First-principles data

Calculations on perovskite BaTiO3:La,Ga (1 La_Ba + 1 Ga_Ti per 8 f.u.) (stress-free crystal modeled by one SQS with R3m symmetry, pseudocubic lattice constants a ≤ b ≤ c) with GGA-PBEsol (remark: the same calculation in r2SCAN+rVV10 missed its lab check; the cell is polar, so this may be a frozen ferroelectric's response) yield a frequency of the soft mode polarized along a of 75 1/cm, a soft-mode wavenumber along b of 75 1/cm, a soft-mode frequency along the c axis of 75 1/cm, a fractional soft-mode contribution to ε_ion along a of 0.15, a fraction of the b-axis ionic permittivity due to the soft mode of 0.15 and a fraction of the c-axis ionic permittivity due to the soft mode of 0.15. With RPBE//r2SCAN+rVV10, we obtain for the removal of one surface atom as WF5(g) on initially clean W(100) after adsorption of 30.0 F atoms per nm² (cell area 0.80 nm²) (remark: not checked against measurements; a rebuilt layer, which a real surface needn't reach; an upper bound; r2SCAN+rVV10's magnetism here may be an artefact) a lowest-energy removal cost among the sites examined, any ligands taken off the surface of 0.96 eV.